Simulation summary

LaAuO3 (No. 57) / HSE06 hybrid DFT / calculated minimum vertical gap between the valence and conduction bands 3.51 eV